{"compound": "deposition of solid Mo from gaseous Mo(PF3)6 and NH3 by Mo(PF3)6 + 12 NH3 → Mo + 6 N2 + 6 PH3 + 18 HF, with all other species gaseous", "method": "rev-vdW-DF2", "remark": "this method missed its lab check, putting depositions too far uphill", "electronic energy of reaction [eV]": 21.57, "Gibbs reaction energy at 200 °C, all gases at 1 bar each [eV]": 6.99, "Gibbs reaction energy at 300 °C, all gases at 1 bar each [eV]": 4.48, "Gibbs reaction energy at 400 °C, all gases at 1 bar each [eV]": 1.96}
{"compound": "reaction Ru(cymene)(chd)(g) + 5 HCHO(g) → Ru(s) + 8 C2H2(g) + 5 CO(g) + 8 H2(g)", "system": "chd: 1,3-cyclohexadiene, cymene: p-cymene", "method": "optB88-vdW//rev-vdW-DF2", "remark": "this method missed its lab check, putting depositions too far uphill", "electronic energy of reaction [eV]": 21.45, "Gibbs reaction energy at 200 °C, all gases at 1 bar each [eV]": 8.58, "Gibbs reaction energy at 300 °C, all gases at 1 bar each [eV]": 6.37, "Gibbs reaction energy at 400 °C, all gases at 1 bar each [eV]": 4.14}